Cl atom loss from gaseous TiCl4 to form TiCl3 was studied in CCSD(T)//ωB97X-D3(BJ) (remark: not checked against measurements; some of this molecule's thresholds have a large triples correction), where its BDE at 0 K equals 3.96 eV.
O atom loss from gaseous OsOF3 to form OsF3 was studied in r2SCAN-D4//ωB97X-D3(BJ) (remark: not checked against measurements), where its BDE at 0 K equals 5.78 eV.
the gas-phase dissociation MoO2Cl(NEt2) → MoO2Cl + NEt2 was studied in ωB97M-V//ωB97X-D3(BJ) (remark: not checked against measurements), where its BDE at 0 K equals 3.55 eV.
Within ωB97M-V//ωB97X-D3(BJ), the gas-phase dissociation CoCl2(NCMe) → CoCl(NCMe) + Cl (NCMe: acetonitrile) (remark: not checked against measurements) is found to have a BDE at 0 K of 3.47 eV.
O atom loss from gaseous HCO to form CH was studied in B2GP-PLYP-D3(BJ)//ωB97X-D3(BJ) (remark: not checked against measurements), where its BDE at 0 K equals 8.25 eV.
the gas-phase dissociation SiCl(OH)3 → SiCl(OH)2 + OH was studied in B2GP-PLYP-D3(BJ)//ωB97X-D3(BJ) (remark: not checked against measurements), where its BDE at 0 K equals 5.71 eV.
the gas-phase dissociation TiCpH2 → TiH2 + Cp was studied in B2GP-PLYP-D3(BJ)//ωB97X-D3(BJ) (remark: not checked against measurements), where its BDE at 0 K equals 4.22 eV.
the gas-phase dissociation GeH2Cl2 → GeH2Cl + Cl was studied in B2GP-PLYP-D3(BJ)//ωB97X-D3(BJ) (remark: not checked against measurements), where its BDE at 0 K equals 4.05 eV.
the gas-phase dissociation Ni(PF3) → Ni + PF3 was studied in r2SCAN-D4//ωB97X-D3(BJ) (remark: not checked against measurements; the double hybrid and the other functionals disagree; an electronic state is unsure), where its BDE at 0 K equals 1.64 eV.
Within PBE0-D3(BJ)//ωB97X-D3(BJ), the gas-phase dissociation Li(MeCp) → Li + MeCp (remark: not checked against measurements) is found to have a BDE at 0 K of 3.35 eV.
Within r2SCAN-D4//ωB97X-D3(BJ), the gas-phase dissociation GeEtCl → GeCl + C2H5 (remark: not checked against measurements) is found to have a BDE at 0 K of 2.33 eV.
Br atom loss from gaseous AlBrI to form AlI was studied in ωB97M-V//ωB97X-D3(BJ) (remark: not checked against measurements), where its BDE at 0 K equals 2.21 eV.